Simulation summary

Mn substituting for Al at the Σ3 (112)[1-10] symmetric tilt grain boundary in CsCl-type RuAl, 4.59 solute atoms per nm²; PBEsol + Landauer transport (remark: the same calculation in r2SCAN missed its lab check on pure metals' clean boundaries; what a magnetic solute adds depends strongly on the functional; may not be converged); solute-induced increase in specific grain boundary resistance 0.494 fΩ m²; specific resistance 1.12 fΩ m²; electron reflection coefficient R (mean) 60.4 %; Landauer conductance per unit area 0.5416 ×10¹⁵ S/m²
bcc Mo asymmetric Σ75 (3 $\bar{4}$ 0)/(2 $\bar{1}$1 10) GB, 52.2° misorientation, with interstitial S, site ranked 1 of 93 by stability with a machine-learned interatomic potential (1 = most stable), 0.67 solute atoms/nm²; PBEsol + Landauer transport (remark: the same calculation in r2SCAN missed its lab check on pure metals' clean boundaries); solute-induced increase in specific grain boundary resistance 0.020 fΩ m²; specific resistance 0.926 fΩ m²; average reflection probability R for electrons incident from the (3 $\bar{4}$ 0) grain 53.3 %; average reflection probability R for electrons incident from the (2 $\bar{1}$1 10) grain 52.6 %; Landauer conductance per unit area 0.5718 ×10¹⁵ S/m²
F at the symmetric tilt GB in hcp Ru with boundary plane (11$\bar{2}$1) and tilt axis [1$\bar{1}$00], replacing Ru, 4.77 solute atoms per nm²; LAK + Landauer transport (remark: the same calculation in r2SCAN missed its lab check on pure metals' clean boundaries; the solute changed the boundary's structure); solute-induced increase in specific grain boundary resistance 0.396 fΩ m²; specific resistance 0.794 fΩ m²; electron reflection coefficient R (mean) 55.5 %; Landauer conductance per unit area 0.6994 ×10¹⁵ S/m²
C at the Σ5 (001) twist grain boundary in fcc Rh, interstitial, 2.77 solute atoms per nm²; PBEsol + Landauer transport (remark: the same calculation in r2SCAN missed its lab check on pure metals' clean boundaries; may not be converged); solute-induced increase in specific grain boundary resistance 0.049 fΩ m²; specific resistance 0.471 fΩ m²; electron reflection coefficient R (mean) 52.6 %; Landauer conductance per unit area 1.118 ×10¹⁵ S/m²
Ru at the Σ3(111)[1$\bar{1}$0] coherent twin boundary in fcc Cu, replacing Cu, 1.51 solute atoms per nm²; r²SCAN + Landauer transport (remark: this method missed its lab check on pure metals' clean boundaries; the solute hardly binds there; the solute's site lies off the boundary plane; may not be converged); solute-induced increase in specific grain boundary resistance 0.196 fΩ m²; specific resistance 0.221 fΩ m²; electron reflection coefficient R (mean) 19.8 %; Landauer conductance per unit area 0.8949 ×10¹⁵ S/m²
Cl in fcc Ir (at the Σ3 (112)[1$\bar{1}$0] STGB), replacing Ir, 2.76 solute atoms per nm²; LAK + Landauer transport (remark: the same calculation in r2SCAN missed its lab check on pure metals' clean boundaries; may not be converged); solute-induced increase in specific grain boundary resistance 0.141 fΩ m²; specific resistance 0.744 fΩ m²; electron reflection coefficient R (mean) 59.4 %; Landauer conductance per unit area 0.7987 ×10¹⁵ S/m²
interstitial H at the Σ3 (112)[1$\bar{1}$0] symmetric tilt grain boundary in CsCl-type NiAl, 2.49 at/nm² of solute; PBEsol + Landauer transport (remark: the same calculation in r2SCAN missed its lab check on pure metals' clean boundaries); solute-induced increase in specific grain boundary resistance 0.024 fΩ m²; specific resistance 0.304 fΩ m²; electron reflection coefficient R (mean) 24.2 %; Landauer conductance per unit area 0.7956 ×10¹⁵ S/m²